{"formula": "Si0.5Ge0.5(100) with each Si–Ge dimer capped by OH at Si and H at Ge, alternating sides along the row", "case": "etch step (*Ge)(*GeH)(*Si)Si(OH) + H2O(g) → (*GeH)(*Si)Si(OH)2 + *GeH (H2O breaking the Si-Ge back bond), at the Si that starts bonded to O at 1.66, Si at 2.36, Ge at 2.39 and Ge at 2.47 Å, whose 2.39 Å bond breaks, 1.22 nm² cell", "xc": "rev-vdW-DF2//r2SCAN+rVV10", "remark": "not checked against measurements; one random arrangement of the alloy", "E_ads = E(surface + reactant) − E(surface) − E(reactant) [eV]": -0.66, "ΔE (separated reactants → product) [eV]": -0.21, "reaction energy E_rxn of product formation at the best site located, referenced to infinitely separated reactants [eV]": -0.28}
{"formula": "α-cristobalite SiO2(101), θ(F) = 4.9 nm⁻²", "case": "ligand transfer F* + BCl3 → Cl* + BFCl2, which hands Cl to a top Si atom (originally bonded to 3 O and 1 F), 1.63 nm² cell", "xc": "ωB97M-V//r2SCAN+rVV10", "remark": "not checked against measurements", "E_ads of the reactant prior to reaction (more negative = stronger binding) [eV]": -0.35, "energy change of reaction, separated reactants to products after desorption [eV]": -0.11, "energy of reaction from the isolated reactants to the adsorbed products, without desorption [eV]": -0.45, "desorption energy (E_des) of the gas-phase product [eV]": 0.34}
{"formula": "otherwise bare GaN(10-10)", "case": "reaction H2(g) + CH3* → H* + CH4(g) (exchange with a surface group; the molecule's H atom bonds to the surface group's C atom, and the rest of the molecule stays on the surface) at a surface Ga atom, a neighbouring N bears H, 1.32 nm² cell", "xc": "ωB97M-V//r2SCAN+rVV10", "remark": "not checked against measurements", "adsorption energy before reaction, E(adsorbed) − E(separated) [eV]": -0.18, "energy change on going from the separated reactants to the separated products [eV]": 0.39, "energy of reaction from isolated reactants to adsorbed products, before any product desorbs [eV]": 0.05, "E_des of the gaseous product [eV]": 0.34}
{"formula": "otherwise H-terminated 4H-SiC(11-20)", "case": "reaction H2(g) + Cl* → H* + HCl(g) (exchange with a surface group; the two bonds swap partners) at a surface Si atom, a neighbouring C bears H, 1.07 nm² cell", "xc": "RPBE//r2SCAN+rVV10", "remark": "not checked against measurements", "adsorption energy before reaction, E(adsorbed) − E(separated) [eV]": 0.03, "energy change on going from the separated reactants to the separated products [eV]": 0.64, "energy of reaction from isolated reactants to adsorbed products, before any product desorbs [eV]": 0.67, "E_des of the gaseous product [eV]": -0.03}